Task: estimate the GGA-PBEsol result for TiIrO$_{3}$ (space group No. 166) (remark: doubtful).
Answer: density of states within about 0.2 eV of the Fermi energy 0.778 states/eV per atom and maximum local spin moment 0.880 Bohr magnetons

Q: What does r²SCAN give for Ru$_{3}$Ag$_{2}$Co$_{2}$ (space group No. 12)?
A: The density of states within about 0.2 eV of the Fermi energy is 0.979 states/eV per atom, the spin polarization around the Fermi energy is -15.37 % and the maximum local spin moment is 1.930 Bohr magnetons.

Q: What does GGA-PBEsol give for Al$_{4}$N$_{3}$P (space group No. 160) (keeping the Ga$_{4}$N$_{3}$P lattice)?
A: The density of states within about 0.2 eV of the Fermi energy is 0.097 states/eV per atom.

Q: What does r²SCAN give for Ca4AuCu3 (space group Pmm2)?
A: The density of states within about 0.2 eV of the Fermi energy is 0.544 states/eV per atom.

Q: What does DFT-LDA give for Ni3AgCu2Al2 (space group Pmmm) (on the lattice of Pt3AgCu2Al2)?
A: The density of states within about 0.2 eV of the Fermi energy is 0.466 states/eV per atom.

Q: What does PBEsol+U give for GdPd$_{2}$Si$_{2}$ (space group No. 139) (uniaxial ε_[001] = -4.5%, ε$_{⊥}$ = 0)?
A: The density of states within about 0.2 eV of the Fermi energy is 0.433 states/eV per atom, the spin polarization around the Fermi energy is -6.18 % and the maximum local spin moment is 6.902 Bohr magnetons.

Q: What does r²SCAN give for PtNi6Au (space group P4/mmm)?
A: The density of states within about 0.2 eV of the Fermi energy is 1.287 states/eV per atom, the spin polarization around the Fermi energy is -76.03 % and the maximum local spin moment is 0.801 Bohr magnetons.

Task: estimate the LDA+SOC result for Ta3Mo5 (space group R32).
Answer: density of states within about 0.2 eV of the Fermi energy 0.845 states/eV per atom

Q: What does r²SCAN give for 4H-silver (space group No. 194) (uniaxial strain ε = -1% along [11-20])?
A: The density of states within about 0.2 eV of the Fermi energy is 0.263 states/eV per atom, the average Fermi velocity is 14.42 10⁵ m/s, the energy difference ΔE with respect to the unstrained lattice is 0.260 meV per atom and the uniaxial normal stress (compression negative) is -0.841 GPa.

Q: What does HSE give for Pd$_{3}$Sn (space group No. 225) (keeping the Ni$_{3}$Sn lattice)?
A: The density of states within about 0.2 eV of the Fermi energy is 0.250 states/eV per atom and the average Fermi velocity is 13.14 10⁵ m/s.

Task: estimate the GGA-PBEsol result for Au$_{4}$MnSe$_{4}$ (space group No. 121).
Answer: density of states within about 0.2 eV of the Fermi energy 0.449 states/eV per atom, spin polarization around the Fermi energy 39.86 %, VRH shear modulus G 12.26 GPa, polycrystalline Young's modulus (Hill) 34.66 GPa, elastic modulus C$_{11}$ 75.55 GPa and elastic modulus C$_{12}$ 54.07 GPa

Task: estimate the HSE result for Au$_{5}$Cu$_{3}$ (space group No. 107).
Answer: density of states within about 0.2 eV of the Fermi energy 0.239 states/eV per atom

Q: What does OFR2 give for SrNiSe$_{3}$ (space group No. 186)?
A: The density of states within about 0.2 eV of the Fermi energy is 0.734 states/eV per atom.

Q: What does HSE give for CaCu$_{2}$As$_{2}$ (space group No. 129)?
A: The density of states within about 0.2 eV of the Fermi energy is 0.223 states/eV per atom.

Q: What does GGA-PBEsol give for ZrOsCoGa (space group No. 216)?
A: The density of states within about 0.2 eV of the Fermi energy is 0.266 states/eV per atom, the average Fermi velocity is 2.491 10⁵ m/s, the VRH shear modulus G is 85.51 GPa, the polycrystalline Young's modulus (Hill) is 226.1 GPa, the elastic modulus C$_{11}$ is 309.9 GPa and the elastic modulus C$_{12}$ is 162.1 GPa.

Q: What does BEEF-vdW give for MgHgPbSnTe$_{4}$ (space group No. 10)?
A: The density of states within about 0.2 eV of the Fermi energy is 0.228 states/eV per atom.

Q: What does GGA-PBEsol give for AsTe (space group No. 225) (uniaxial strain ε = +1% along [001])?
A: The density of states within about 0.2 eV of the Fermi energy is 0.506 states/eV per atom, the average Fermi velocity is 15.50 10⁵ m/s, the energy difference ΔE with respect to the unstrained lattice is 0.959 meV per atom and the uniaxial normal stress (compression negative) is 1.430 GPa.

Task: estimate the AM05 result for FePtNi (space group No. 38).
Answer: density of states within about 0.2 eV of the Fermi energy 0.791 states/eV per atom, spin polarization around the Fermi energy -57.96 % and maximum local spin moment 2.894 Bohr magnetons

Task: estimate the DFT-LDA result for KAl6 (space group Pm-3m).
Answer: density of states within about 0.2 eV of the Fermi energy 0.594 states/eV per atom

Task: estimate the GGA-PBEsol result for Mg$_{4}$RuCu$_{3}$ (space group No. 123).
Answer: density of states within about 0.2 eV of the Fermi energy 0.597 states/eV per atom

Task: estimate the GGA-PBEsol result for W$_{4}$Nb$_{5}$ (space group No. 164).
Answer: density of states within about 0.2 eV of the Fermi energy 0.684 states/eV per atom, VRH shear modulus G 75.47 GPa, polycrystalline Young's modulus (Hill) 204.9 GPa, elastic modulus C$_{11}$ 328.5 GPa, elastic modulus C$_{12}$ 194.1 GPa and elastic modulus C$_{13}$ 189.7 GPa

Task: estimate the vdW-DF-C09 result for Ga$_{4}$N$_{2}$PSb (space group No. 160) (keeping the Al$_{4}$N$_{2}$PSb lattice).
Answer: density of states within about 0.2 eV of the Fermi energy 0.177 states/eV per atom

Task: estimate the OFR2 result for CdI2-type hafnium ditelluride (uniaxial strain ε = +0.8% along [11-20]).
Answer: density of states within about 0.2 eV of the Fermi energy 0.194 states/eV per atom and average Fermi velocity 3.558 10⁵ m/s

Task: estimate the r²SCAN result for RuNi$_{3}$Ge$_{2}$Si$_{2}$ (space group No. 38) (uniaxial strain ε = -2% along [010]).
Answer: density of states within about 0.2 eV of the Fermi energy 0.207 states/eV per atom, energy difference ΔE with respect to the unstrained lattice 0.730 meV per atom and uniaxial normal stress (compression negative) -0.882 GPa

Task: estimate the r²SCAN result for Ni$_{3}$Cu$_{3}$Ga$_{2}$ (space group No. 47).
Answer: density of states within about 0.2 eV of the Fermi energy 0.329 states/eV per atom, VRH shear modulus G 75.40 GPa, polycrystalline Young's modulus (Hill) 198.3 GPa, Poisson's ratio from the Hill-averaged bulk and shear moduli 0.315, polycrystalline P-wave velocity 5.528 km s⁻¹ and polycrystalline transverse sound velocity 2.873 km s⁻¹

Q: What does GGA-PBEsol give for MgTa4InC2 (space group P-6m2)?
A: The density of states within about 0.2 eV of the Fermi energy is 0.408 states/eV per atom.

Task: estimate the WC result for Lu2NiAl4Si2 (space group I4/mmm).
Answer: density of states within about 0.2 eV of the Fermi energy 0.320 states/eV per atom

Task: estimate the GGA-PBEsol result for Lu$_{3}$PdNi$_{2}$ (space group No. 123) (biaxially strained by +2% in the (100) plane).
Answer: density of states within about 0.2 eV of the Fermi energy 0.631 states/eV per atom, energy difference ΔE with respect to the unstrained lattice 7.612 meV per atom and average of the two in-plane principal stresses (tension taken as positive) 3.575 GPa

Q: What does r²SCAN give for SrCaPd2Sn4Si2 (space group C2) (on the lattice of SrCaPd2Ga4Si2)?
A: The density of states within about 0.2 eV of the Fermi energy is 0.356 states/eV per atom.

Q: What does PBEsol+SOC give for A15 Cr3Ru (space group Pm-3n)?
A: The density of states within about 0.2 eV of the Fermi energy is 1.434 states/eV per atom.

Q: What does rev-vdW-DF2 give for NbPt$_{2}$S$_{4}$Se$_{2}$ (space group No. 12)?
A: The density of states within about 0.2 eV of the Fermi energy is 0.523 states/eV per atom.

Task: estimate the PBEsol+U result for anti-CdI2-type dititanium oxide (uniaxial strain ε = +1% along [0001]).
Answer: density of states within about 0.2 eV of the Fermi energy 0.359 states/eV per atom and average Fermi velocity 4.026 10⁵ m/s